GeSi3 [Pmn21], +0.75% biaxial strain in the (001) plane; Tersoff (force field); lowest q = 0 optical phonon frequency ν_opt (minus sign if imaginary): 134.3 cm^-1
Sc2AgCuCl8 [#81]; PBE; computed bandgap energy: 1.98 eV
RuNiSi2 [#26]; PBEsol; lowest q = 0 optical phonon frequency ν_opt (minus sign if imaginary): 137.0 cm^-1
Ga3PNSb [#44]; PET-OMat-S (machine-learned potential); lowest q = 0 optical phonon frequency ν_opt (minus sign if imaginary): 66.20 cm^-1